DFT results

r2SCAN+rVV10 run on (benzene)(1,3-cyclohexadiene)ruthenium adsorbed on bare α-MoO3(010), coverage 0.77 per nm², intact (remark: not checked against measurements; the program warned about an electronic state; the gap nearly closes, so it's sensitive to the cell and method) finished: electronic adsorption energy ΔE_ads, exothermic negative = -1.35 eV